DFT results

rev-vdW-DF2 predicts that the surface reaction SiH2F2_ads → SiH2F_ads + F_ads on single-crystal Ir(211) (remark: it probably has a faster way to split) has a Si-F bond length in the transition state (breaking bond) of 1.72 Å, a magnitude of the imaginary frequency at the transition state in the rigid-slab approximation of 171 cm-1, a Q_ads^TS (Bader, net) of -0.14 e and a zero-point energy correction to the forward activation energy of -0.02 eV.
rev-vdW-DF2 gives SiF2(ads) → SiF(ads) + F(ads) on CoSi(100) with mixed Co/Si termination a Si-F bond length in the transition state (breaking bond) of 2.15 Å, a magnitude of the imaginary frequency at the transition state in the rigid-slab approximation of 120 cm-1, a Q_ads^TS (Bader, net) of -0.41 e and a zero-point energy correction to the forward activation energy of -0.03 eV.